Calculated properties

At the AM05 level, SnBe2GeP2As2 (C2) shows a computed Eg (direct) of 0.949 eV.